Calculated properties

We ran hybrid DFT (HSE06) on a (010)-oriented surface of PtGeTe (Pca21) (film thickness 6.3 Å) and found that its ionization energy is 5.4 eV.
When the (100) surface of YNbSn (P4/nmm) (6.2 Å film) is calculated with DFT (PBEsol), the work function is 3.7 eV.
When V4SbSe8 (F-43m) is calculated with HISS, the largest spin moment on one atom is 1.996 μB.
When ordered Hf0.5Ti0.5Al (P4/mmm) is calculated with DFT (r2SCAN), the lattice constant a is 4.094 Å and the lattice constant c is 4.143 Å.
When TiGeO4 (C2/m) is calculated with HISS, the calculated band gap is 5.4 eV.
We ran hybrid DFT (HSE06) on Zr6CN (P-31c) and found that its density of states within about 0.4 eV of the Fermi level is 0.640 states/eV per atom.
We ran DFT (PBEsol) on tin substituting for zirconium (next to 2 C and 4 N) in ZrHfCN (P4mm) (substituted fraction x = 1/12) and found that its substitution energy is 5.9 eV.
We ran PBEsol+DMFT on a neutral cobalt antisite on the gallium site in Ga2Co3Fe3 (Pmmm) (32-atom host supercell) and found that its largest lasting moment of a d shell in the paramagnet is 2.465 μB and its largest instantaneous moment of a d shell is 2.701 μB.
When a neutral phosphorus-site vacancy (site 1 of 2) in ordered Sr2PCl0.5Br0.5 (P2/m) (32-atom host supercell) is calculated with DFT (r2SCAN), the mean outward shift of the defect site's first shell of neighbours is 0.075 Å and the largest shift of a host atom is 0.075 Å.
We ran DFT (LDA) on a (010)-oriented surface of Al2Ti (Pmmn) (film thickness 5.6 Å) and found that its work function is 3.8 eV.
When Nb2Hf4C3N3 (P2/m) is calculated with DFT (r2SCAN), the lattice constant a is 5.573 Å, the lattice constant b is 3.214 Å and the lattice constant c is 7.831 Å.
We ran PET-MAD-S 1.6 (machine-learned potential) on a (100)-oriented surface of AlAuLa (Imm2) (film thickness 6.9 Å) and found that its surface energy is 1.3 J/m2.
We ran PET-OMat-S (machine-learned potential) on AlCr4 (I4/m) and found that its formation energy is -0.1 eV/atom.
We ran DFT (LDA) on a 2D sheet of zirconium(IV) selenide (P63mc) (1-layer) (remark: doubtful: the gap is so narrow that the bands may be inverted) and found that its hole mass (harmonic mean over directions) is 0.153 m_e.
When a 2D sheet of MoTaTe4 (Pmn21) (2-layer stack) is calculated with r2SCAN+SOC, the density of states within about 0.2 eV of the Fermi level is 0.417 states/eV per atom.
We ran DFT (PBEsol) on IrTiO4 (I41md) and found that its bulk modulus is 260 GPa.
We ran hybrid DFT (HSE06) on HgRb2O2 (I4/mmm) and found that its calculated smallest direct gap is 3.640 eV.
When RuCo6Zn (P4/mmm) is calculated with DFT (PBEsol), the volume is 11 Å³/atom.
We ran DFT (PBEsol) on a (110)-oriented surface of Co2Ti3 (P4/mmm) (film thickness 6.2 Å) and found that its work function is 4.1 eV.
When Sr4PSbICl (P2/m) is calculated with DFT (r2SCAN) (remark: doubtful: the cell and its end members may not have kept one structure), the energy of mixing from Sr4PSbI2 and Sr4PSbCl2 in the P2/m structure is 32.93 meV/atom.
When a (110) film of NiCu4 (about 8 Å thick ({210} on the underlying cubic axes), with Ir for the outermost Cu) is calculated with hybrid DFT (HSE06), the calculated band gap is 0.0 eV.
When a (010)-oriented surface of CdCu2SiS3Se (Cm) (film thickness 3.9 Å) is calculated with HISS, the ionization energy is 6.7 eV.
When PbMgKCs (P21/m) is calculated with DFT (r2SCAN), the formation energy is -0.2 eV/atom.
We ran HISS on a (101)-oriented surface of Ni3Fe2Mn (P4/nmm) (film thickness 9.9 Å) and found that its density of states within about 0.2 eV of the Fermi level is 0.194 states/eV per atom, its spin polarisation near the Fermi level is 24.94 % and its largest spin moment on one atom is 4.265 μB.
We ran SCAN+rVV10 on the (0001) surface of Pd3Ni (P63/mmc) (8.8 Å film) (remark: doubtful: it includes the strain energy of another functional's geometry) and found that its surface energy is 1.5 J/m2.
When Ni3Fe2 (C2/m) is calculated with r2SCAN+rVV10, the density of states within about 0.4 eV of the Fermi level is 0.723 states/eV per atom, the spin polarisation near the Fermi level is -62.43 % and the largest spin moment on one atom is 3.037 μB.
When a neutral molybdenum-site vacancy in Mo2W5Nb (C2/m) (24-atom supercell, referenced to the pure elements) is calculated with PET-OMat-S (machine-learned potential), the formation energy is 3.6 eV.
When orthorhombic platinum monosilicide is calculated with DFT (PBEsol), the density of states within about 0.4 eV of the Fermi level is 0.235 states/eV per atom.
When I substituting for Se (site 2 of 4) in In5Ga3Te4Se4 (P3m1) (1 in 12) is calculated with r2SCAN+D3(BJ), the lattice constant a is 4.107 Å, the lattice constant c is 34.20 Å, the mean distance from the doped site to its 3 nearest neighbours is 2.914 Å and the change in volume per atom is 1.760 %.
We ran hybrid DFT (HSE06) on the (11-20) surface of CaTlSbCl6 (P312) (14.0 Å film) and found that its electron affinity is 3.2 eV.
We ran mTASK on the (11-20) surface of Al5P3AsSb (R3m) (8.0 Å film) and found that its electron affinity is 3.6 eV.
We ran DFT (PBEsol) on tristrontium diarsenide (P-3m1) and found that its elastic Debye temperature is 211.8 K.